DFT results

According to r²SCAN with HSE06 band edges, VN on a Si(110) substrate (remark: this method failed its lab check) has an n-type barrier height of 0.30 eV and a p-type barrier height of 0.82 eV.

According to r²SCAN with hybrid band edges, a-Ta0.6Ti0.4O1.97N0.22 on top of 4H-SiC (remark: a learned potential made the glass; this method failed a lab check: barrier for electrons) has a conduction-edge offset (insulator relative to the semiconductor) of -0.099 eV.